Simulation summary

According to r²SCAN with HSE06 band edges, the point defect V_S in ordered Cd0.5Zn0.5S (space group P-4m2) (in the growth environment that most promotes this defect) (remark: further charges may be stable) has a defect formation energy E^f for a mid-gap Fermi level of 1.35 eV.
According to r²SCAN, the (101) surface of Co3Ga2Ge2 (space group Immm) (ending in Ge over Co) has a local magnetic moment of the topmost Co atoms of 1.34 μB.